Simulation summary

r²SCAN+rVV10 with HSE06 band edges run on monolayer MoSSe (S side down) on Zn(0001) (remark: this method failed a lab check: a barrier's change between two contacts, against spectra) finished: Schottky barrier height for electrons = 0.226 eV, Schottky barrier height for holes = 1.72 eV
r²SCAN+rVV10 with HSE06 band edges run on fcc Al (111) on a trigonal CaMg₂Bi₂ (0001) substrate (remark: this method failed a lab check: a barrier's change between two metals on one substrate) finished: Schottky barrier height for electrons = 0.542 eV
r²SCAN+rVV10 with HSE06 band edges run on bcc Ta (111) on an orthorhombic V₂MoO₈ (010) substrate (remark: this method failed a lab check: a barrier's change between two metals on one substrate) finished: Schottky barrier height for electrons = -0.0981 eV, Schottky barrier height for holes = 2.05 eV
r²SCAN+rVV10 with HSE06 band edges run on hexagonal C (0001) on a monoclinic MgV₂O₆ (001) substrate (remark: this method failed a lab check: a barrier's change between two metals on one substrate) finished: Schottky barrier height for electrons = 0.661 eV, Schottky barrier height for holes = 3.32 eV
r²SCAN+rVV10 with HSE06 band edges run on tetragonal Sr₂Nb₅O₉ (001) on an orthorhombic KAs (001) substrate (remark: this method failed a lab check: a barrier's change between two metals on one substrate) finished: Schottky barrier height for electrons = 0.821 eV, Schottky barrier height for holes = 0.525 eV
r²SCAN+rVV10 with HSE06 band edges run on fcc Al (110) on a tetragonal Na₃PaF₈ (110) substrate (remark: this method failed a lab check: a barrier's change between two metals on one substrate) finished: Schottky barrier height for electrons = 0.321 eV, Schottky barrier height for holes = 5.99 eV
r²SCAN with hybrid band edges run on amorphous Al₀.₅P₀.₅O₁.₇₁N₀.₁₉ in contact with GaN (remark: a learned potential made the glass; this method failed a lab check: barrier for electrons) finished: CBM of Al₀.₅P₀.₅O₁.₇₁N₀.₁₉ relative to GaN = 3.89 eV
r²SCAN+rVV10 with HSE06 band edges run on I4/mcm Mo2B(101) on Fm-3m MgSe(100), fit 2 (remark: this method failed a lab check: a barrier's change between two metals on one substrate) finished: Schottky barrier height for electrons = 0.221 eV, Schottky barrier height for holes = 2.32 eV
r²SCAN+rVV10 with HSE06 band edges run on Sr-ended SrHfO₃ (010)–In (101) interface finished: Schottky barrier height for electrons = 2.04 eV
r²SCAN+rVV10 with HSE06 band edges run on tetragonal Ba₂Nb₅O₉ (001) on a SiC (110) [F4̄3m] substrate (remark: this method failed a lab check: a barrier's change between two metals on one substrate) finished: Schottky barrier height for electrons = 0.856 eV, Schottky barrier height for holes = 1.37 eV
r²SCAN+rVV10 with HSE06 band edges run on Pm-3m TbZn(111) on P63/mmc MoSe2(0001) (remark: this method failed a lab check: a barrier's change between two metals on one substrate; 4f levels left out) finished: Schottky barrier height for electrons = 0.416 eV, Schottky barrier height for holes = 0.986 eV
r²SCAN+rVV10 with HSE06 band edges run on Pm-3m TiRu(111) on P63mc CdS(0001)A, fit 3 (remark: this method failed a lab check: a barrier's change between two metals on one substrate) finished: Schottky barrier height for electrons = -0.0705 eV, Schottky barrier height for holes = 2.26 eV
r²SCAN+rVV10 with HSE06 band edges run on Fm-3m Pt(100) on I-42d AgGaSe2(110) (remark: this method failed a lab check: a barrier's change between two metals on one substrate) finished: Schottky barrier height for electrons = 0.194 eV, Schottky barrier height for holes = 1.19 eV
r²SCAN+rVV10 with HSE06 band edges run on TiN(001) on Ta2O5(110) (B-type pentoxide structure) finished: Schottky barrier height for electrons = 0.995 eV
r²SCAN+rVV10 with HSE06 band edges run on C15 YRh₂ (110) on a γ-Sr₂GeSe₄ (100) substrate (remark: this method failed a lab check: a barrier's change between two metals on one substrate) finished: Schottky barrier height for electrons = 1.20 eV, Schottky barrier height for holes = 1.43 eV
r²SCAN+rVV10 with HSE06 band edges run on hexagonal Ti (0001) on a X₁-La₂SiO₅ (100) substrate (remark: this method failed a lab check: a barrier's change between two metals on one substrate) finished: Schottky barrier height for electrons = 1.48 eV, Schottky barrier height for holes = 4.76 eV